{"compound": "Pb solute at the Σ7(321)[-111] STGB of fcc Al", "system": "A = 1.19 nm² per solute", "method": "DFT (PBEsol)", "remark": "the same calculation in r2SCAN missed its lab check", "impurity segregation energy from substitutional solution in bulk aluminum, energetically most favourable site (negative if bound) [eV]": -0.98}